Calculated properties

[r²SCAN] SnAl3Au4Sr2 (space group P-4m2, no. 115): reflectivity (450 nm) = 62 %, reflectivity (550 nm) = 71 %, reflectivity (633 nm) = 73 %, reflectivity (650 nm) = 72 %